Calculated properties

We ran r2SCAN+U on Cu3Fe4P6O24 [P-1, triclinic] and found that its heat of formation is -2.0 eV atom⁻¹.

We ran r2SCAN+rVV10 on PuSeI [Pmmn, orthorhombic] and found that its heat of formation is -1.7 eV atom⁻¹.

We ran r²SCAN on Pb3Pt3Eu2La [Amm2, orthorhombic] and found that its heat of formation is -0.9 eV atom⁻¹.

We ran r2SCAN+U+rVV10 on CrIn3Cl6 [R-3c, rhombohedral] and found that its heat of formation is -1.1 eV atom⁻¹.